DFT results

Within r2SCAN on r2SCAN+rVV10 geometries, a surface Al atom (bonded to 4 O, and to O of the adsorbate; 2.4 Å below the adsorbate-free surface's top heavy atom) beside reacted CO2 (turned into CHO3 (with OH from the slab, on Al)) on amorphous Al2O3 with 7.2 OH per nm² (coverage 0.90 per nm²) (remark: one small patch, and a learned potential made the glass; the surface is metastable, as it has a lower form; other products may be lower) is found to have a Bader charge of Al (ground state) of 2.51 e and a Bader charge of Al (with the core hole, counting its charge) of 2.96 e.
Within r2SCAN, a missing nitrogen atom in AlN (charge -1, atom: Al with 3 N at 1.90 to 1.94 Å, 1.9 Å from the defect) (remark: the ground state's spin is unsure; leaves out electrons in basins with no nucleus) is found to have a Bader charge of Al (ground state) of 1.51 e and a change in the Bader charge of Al (from the perfect crystal) of -0.89 e.